DFT results

1. a (100) superlattice of rutile TiO2 and GeO2, 5 and 1 cation planes in turn, stress-free: LDA (remark: not checked against measurements) energy above the phase-separated mixture of 0.833 rutile TiO₂ and 0.167 rutile GeO₂ 2.8 meV per formula unit